First-principles data

Compound; Symmetry; Method; Average volume per atom [Å³ per atom]
cubic Zn₃GaN₄; P-43m, no. 215; r2SCAN; 11.6
rhombohedral LaNi₂Sn; R-3m, no. 166; MS-PBEl; 19.9